DFT results

scandium vanadium oxide ScVO3 (Ibca), temperature: 300 by Boltzmann equation in PET-OMat, on a structure that the potential relaxed and DFT didn't (remark: without scattering by spins) => mean lattice thermal conductivity at 300 K by the Boltzmann equation in a learned potential 11.16 W/(m K), lattice thermal conductivity in its best direction at 300 K by the Boltzmann equation in a learned potential 12.01 W/(m K), lattice thermal conductivity in its worst direction at 300 K by the Boltzmann equation in a learned potential 10.57 W/(m K), ratio of the best direction's lattice thermal conductivity to the worst's at 300 K by the Boltzmann equation in a learned potential 1.14, mean lattice thermal conductivity with one isotope of each element at 300 K by the Boltzmann equation in a learned potential 11.17 W/(m K), lattice thermal conductivity along a at 300 K by the Boltzmann equation in a learned potential 12.01 W/(m K)
Fe3Ni12Zn intermetallic (Im-3m) by r2SCAN meta-GGA => volume 10.9 Å³ per atom
Sr3GeO5 (I4cm), (111) surface by r2SCAN meta-GGA => surface energy 1.05 J/m²
copper tungsten oxide Cu2WO4 (P-1) by strained cells' levels (r2SCAN, without spin-orbit coupling) => electrons' deformation potential 1.4 eV
pyrochlore lanthanum stannate by Boltzmann equation in r2SCAN => share of the lattice thermal conductivity that is tunnelling between modes at 300 K by the Boltzmann equation in r2SCAN 5.84 %, ratio of the best direction's lattice thermal conductivity to the worst's at 300 K by the Boltzmann equation in r2SCAN 1.00, lattice thermal conductivity in r2SCAN at 300 K in the worst direction 7.33 W/(m K), mean width of the phonons, as a share of their frequency, at 300 K by the Boltzmann equation in r2SCAN 2.06 %, mean lattice thermal conductivity at 300 K by the Boltzmann equation in r2SCAN 7.33 W/(m K)
CaAs2P (P-1), (100) facet by r2SCAN meta-GGA => surface energy 0.42 J/m²
HgNO3 (P21) by HSE06+D3 => formation energy -0.30 eV per atom
Au2ZnAl2 (P-3m1), (01-12) surface by r2SCAN meta-GGA => surface energy 1.05 J/m²
CdMgSi2As4 (I-4) by HSE06 hybrid DFT => calculated band gap 1.89 eV
strontium iron molybdenum oxide Sr3Fe2MoO9 (P-3c1), temperature: 300 by Boltzmann equation in r2SCAN+U => mean width of the phonons, as a share of their frequency, at 300 K by the Boltzmann equation in r2SCAN+U 5.30 %, share of the lattice thermal conductivity that is tunnelling between modes at 300 K by the Boltzmann equation in r2SCAN+U 47.51 %
Zr2Co2In (P4/mbm) by revTPSS => magnetic moment 0.00 μB per atom
Cr2C (P-31m), wavelength: 633, thickness: 10 by DFT (PBEsol) => mean absorption of a small sphere in water from 400 to 700 nm 11.9 μm² per μm³, mean absorption of a small sphere in water from 700 to 1350 nm 4.0 μm² per μm³, mean ε2 of the transitions between bands from 800 to 2500 nm 51.4
sodium indium tin selenide NaInSnSe4 (I-4) by HSE06 hybrid DFT => highest vibration at Γ, without the longitudinal shift, in HSE06 245 cm⁻¹, scattering efficiency of the strongest Raman line above 50 cm⁻¹ in HSE06 1156.9 10⁻⁹ per cm and steradian, scattering efficiency of all the Raman lines above 50 cm⁻¹, longitudinal ones aside, in HSE06 2291.4 10⁻⁹ per cm and steradian, share of the strongest Raman line in the spectrum's area, in HSE06 50 %, frequency of the strongest Raman line in HSE06 155 cm⁻¹
magnesium mercury zinc sulfide MgHg2ZnS4 (I-4) by Boltzmann equation in r2SCAN+rVV10 => share of the lattice thermal conductivity that is tunnelling between modes in r2SCAN with dispersion forces at 300 K 13.32 %, ratio of the best direction's lattice thermal conductivity to the worst's at 300 K by the Boltzmann equation in r2SCAN 1.06, lattice thermal conductivity in its worst direction at 300 K by the Boltzmann equation in r2SCAN 0.82 W/(m K), mean width of the phonons, as a share of their frequency, in r2SCAN with dispersion forces at 300 K 3.3 %, mean lattice thermal conductivity at 300 K by the Boltzmann equation in r2SCAN 0.85 W/(m K)
barium hafnium oxide Ba4Hf3O10 (I4/mmm) by BSE on r2SCAN => linear dichroism of the O K edge 1.31 Mb, depth of the O K edge's first peak under the conduction band by the Bethe-Salpeter equation 0.1 eV
Pd4Cu3Al2 intermetallic (I4/mmm), (112) facet by DFT (PBEsol) => surface energy 1.68 J/m²